Computed values

Rb2SnPbAsBi in Pm by DFT-PBEsol -> relative energy vs. the P3m1 ordering with 0% heteroatomic pairs 0.207 meV atom⁻¹
WMo2S2Se2Te2 in P3m1, P3m1 order with 8% unlike pairs by DFT-r2SCAN (remark: doubtful: it includes the strain energy of another functional's geometry) -> relative energy vs. the P3m1 ordering with 0% heteroatomic pairs -0.973 meV atom⁻¹
trigonal Ta₃NbW₂C₃ in P3m1, P3m1-type order, 12% pairs of dissimilar atoms by DFT (LDA) (remark: doubtful: it includes the strain energy of another functional's geometry) -> relative energy vs. the P3m1 ordering with 0% heteroatomic pairs -8.565 meV atom⁻¹
WMo3S4Se2Te2 in P3m1, P3m1 order with 8% unlike pairs by PET-OMat-S+D3(BJ) (machine-learned potential) -> relative energy vs. the P3m1 ordering with 0% heteroatomic pairs -0.332 meV atom⁻¹